At the HSE level, the indium–oxygen complex (In_{Si}–O_{i}) in Si (remark: shallow levels aren't counted) shows a highest charge state in which the defect is stable of 1 e and a most negative stable charge state of -1 e.
At the HSE level, a chlorine-for-sulfur substitution (Cl_{S}) in tungstenite (WS2) (P6_3/mmc, #194) (remark: shallow levels aren't counted) shows a highest charge state in which the defect is stable of 1 e and a most negative stable charge state of 0 e.
According to r²SCAN+rVV10, a neutral indium vacancy (V_{In}) in cubic ordered In0.25Ga0.75Sb (P-43m, #215) (In-rich limit) has an unrelaxed E_form of 3.00 eV.
At the r²SCAN level, the gallium–vacancy complex (Ga_{Zn}–V_{Zn}) in ZnO shows a binding energy (> 0 is attractive) for Ga_{Zn}^+1 + V_{Zn}^0 -> (Ga_{Zn}-V_{Zn})^+1 of 0.37 eV, a binding energy (> 0 is attractive) for Ga_{Zn}^+1 + V_{Zn}^-1 -> (Ga_{Zn}-V_{Zn})^0 of 0.71 eV and a binding energy (> 0 is attractive) for Ga_{Zn}^+1 + V_{Zn}^-2 -> (Ga_{Zn}-V_{Zn})^-1 of 1.01 eV.
According to r²SCAN+U, tetragonal SrMoO3 (P4/mmm, #123) has a volume of 13 Å^3/atom.
According to r²SCAN, the monoclinic Pd2P2O7 (20-1) surface (C2/c, #15) (terminated by O over O, a half-occupied layer of Pd, P and O) has an average surface energy of 0.80 J m⁻², an E_CBM − E_SS (lowest unoccupied surface state) of 0.66 eV and a tensile surface stress averaged over both faces and all in-plane directions of 0.7 N/m.
At the r²SCAN level, the hexagonal Ba5Al5Si (10-11) surface (P-6m2, #187) (terminated by Al over Ba) shows a work function Φ of 2.3 eV.
At the r²SCAN with HSE06 band edges level, Al on Zr's site in orthorhombic-I ZrO2 (Pbca) (in the growth that favours it most) shows a defect formation energy at mid-gap of 1.54 eV.
According to r²SCAN with HSE06 band edges, interstitial gallium (Ga_{i}) in monoclinic ordered In1.75Ga0.25O3 (C2/c, #15) (remark: further charges may be stable) has a (+2/+3) triple donor level above the valence band of 2.44 eV, a (+2/+3) triple donor level below the conduction band of 0.22 eV, a (+1/+2) double donor level above the valence band of 2.56 eV, a (+1/+2) double donor level below the conduction band of 0.10 eV, a (0/+1) donor level above the valence band of 2.63 eV and a (0/+1) donor level below the conduction band of 0.02 eV.
At the r²SCAN with HSE06 band edges level, an yttrium vacancy (V_{Y}) in rhombohedral RbYO2 (R-3m, #166) (in the growth regime where the defect forms most readily) shows a formation energy E_f of the defect with charge +1 for a Fermi level at the top of the valence band of 4.29 eV, a formation energy E_f of the defect with charge 0 for a Fermi level at the top of the valence band of 5.25 eV, a formation energy E_f of the defect with charge -2 for a Fermi level at the top of the valence band of 7.27 eV and a formation energy E_f of the defect with charge -3 for a Fermi level at the top of the valence band of 9.35 eV.
At the r²SCAN level, K2NiF4-type Ba2RuO4 (I4/mmm, #139) shows a d_NN(Ru–O) of 2.00 Å and a d_NN(Ba–O) of 2.70 Å.
At the HSE level, the nitrogen–lithium complex (N_{O}–Li_{i}) in monoclinic Ga2O3 (remark: shallow levels aren't counted) shows a highest charge state in which the defect is stable of 2 e and a most negative stable charge state of 0 e.
At the r²SCAN level, the Heusler Co2VSn (111) surface (terminated by Co over Sn and, on the other side, terminated by V over Co) shows an average surface energy of 2.23 J m⁻² and a tensile surface stress averaged over both faces and all in-plane directions of -0.2 N/m.
At the HSE level, a molybdenum vacancy (V_{Mo}) in hexagonal Mg2Mo3O8 (P6_3mc, #186) shows a (-2/-1) double acceptor level above the valence band of 2.13 eV and a (-2/-1) double acceptor level below the conduction band of 0.85 eV.
At the r²SCAN+U level, the triclinic CaVO3 (010) surface (P-1, #2) (terminated by O over VO) shows a Δz of surface O (positive away from the slab center) of 0.30 Å.
At the r²SCAN with HSE06 band edges level, an oxygen vacancy (V_{O}) in triclinic Ag6Mo10O33 (P-1, #2) (Wyckoff 2i, at 0.11 0.67 0.02 in direct coordinates) (remark: further charges may be stable) shows a (+1/+2) double donor level above the valence band of 2.11 eV, a (+1/+2) double donor level below the conduction band of 1.01 eV, a (0/+1) donor level above the valence band of 2.16 eV and a (0/+1) donor level below the conduction band of 0.96 eV.
According to r²SCAN+rVV10, the monoclinic C10H10Cl4MnN2 (22-1) surface (C2/c, #15) (terminated by H (out of HCl) over a half-occupied layer of H, Cl (out of HCl) and CH, from the bulk band edges) has an E_vac − E_VBM of 5.1 eV.
At the r²SCAN with HSE06 band edges level, arsenic on the zinc site (As_{Zn}) in tetragonal AgZnAsO4 (I-4, #82) (equilibrated with the crystal's decomposition phases) (remark: further charges may be stable) shows a formation energy E_f of the defect with charge +1 for a Fermi level at the top of the valence band of 0.39 eV.
According to r²SCAN, the dilute limit of La doping in tetragonal ErCu4Al8 (I4/mmm, #139) (remark: it replaces Er; with a chemical potential of -1.85 eV for the replaced atom) has a solution energy relative to the elemental solute of -1.72 eV.
According to r²SCAN with HSE06 band edges, hydrogen at an interstitial site (H_{i}) in ZnSe (in the growth regime where the defect forms most readily) has a formation energy E_f of the defect with charge +1 for a Fermi level at the top of the valence band of 0.84 eV and a formation energy E_f of the defect with charge -1 for a Fermi level at the top of the valence band of 4.11 eV.
At the r²SCAN level, rhombohedral Al6C3N2 (R-3m, #166) shows a heat of formation of -0.6 eV/atom.
According to r²SCAN+rVV10, a neutral hydrogen vacancy (V_{H}) in monoclinic C14H20Br3IN2 (C2/c, #15) (8f site at (0.08, 0.14, 0.57), H-rich conditions) has a formation energy of 1.7 eV.
According to r²SCAN with HSE06 band edges, a fluorine-for-oxygen substitution (F_{O}) in orthorhombic BaTe2O6 (Cmcm, #63) (Wyckoff position 4c at (0, 0.73, 0.25), growth conditions giving the defect its lowest formation energy) (remark: further charges may be stable) has a formation energy E_f of the defect with charge +1 for a Fermi level at the top of the valence band of -1.54 eV.
According to r²SCAN with HSE06 band edges, a magnesium vacancy (V_{Mg}) in orthorhombic ordered Mg0.25Cd0.75O (Pmmm, #47) (remark: further charges may be stable) has a (-2/+2) transition level above the valence band of 0.08 eV and a (-2/+2) transition level below the conduction band of 1.20 eV.
At the HSE level, the monoclinic Cd2Sn2SbP3 (20-1) surface (C2, #5) (terminated by a half-occupied layer of P over Sn, from the bulk band edges) shows an E_vac − E_VBM of 5.0 eV.
At the r²SCAN level, the (101) surface of LaOs2Si2 (I4/mmm) (ending in Si over Os) shows a direction-averaged surface stress (tensile positive) of 0.4 N/m.
At the r²SCAN+rVV10 with HSE06 band edges level, rhombohedral ordered Mg0.2Cd0.8Te (R3m, #160) shows a p-type doping limit above the VBM of -0.07 eV and an E_C − E_F at the n-type dopability limit of -0.17 eV.
At the r²SCAN+rVV10 with HSE06 band edges level, Se on Cl's site in LiNb6Cl19 (Pmma) (site 4j at 0.15 0.5 0.93, in the growth that favours it most) shows a formation energy E_f of the defect with charge +1 for a Fermi level at the top of the valence band of 0.18 eV, a formation energy E_f of the defect with charge 0 for a Fermi level at the top of the valence band of 0.40 eV and a formation energy E_f of the defect with charge -1 for a Fermi level at the top of the valence band of 1.53 eV.
According to r²SCAN+rVV10, the monoclinic Cu2CdGeTeSe3 (110) surface (Cm, #8) (terminated by a half-occupied layer of Cd over Te, from the bulk band edges) has an EA of 4.5 eV.
At the r²SCAN level, the cubic MgCu4In (100) surface (F-43m, #216) (terminated by Mg over 2 Cu) shows a work function Φ of 3.5 eV.
According to HSE, the orthorhombic CsSmMnSe3 (011) surface (Cmcm, #63) (terminated by Mn over Se, from the bulk band edges) (remark: 4f levels left out) has an E_vac − E_VBM of 5.5 eV.
According to r²SCAN+rVV10 with HSE06 band edges, Se on Te's site in InSiTe (R-3m) (in the growth that favours it most) (remark: Its formation energy is below zero at every Fermi level, so either the crystal takes up this defect in bulk, or a competing phase that would limit it isn't listed) has a defect formation energy at mid-gap of -0.17 eV.